| Formula | Symmetry | Theory | Remark | Mixing enthalpy with respect to I4/mmm Cs2PdI2Br4 and I4/mmm Na2PdI2Br4 [meV/atom] |
|---|---|---|---|---|
| PdNaCsI2Br4 | I-4m2, #119 | DFT-LDA | doubtful: the cell and its end members may not have kept one structure | 5.980 |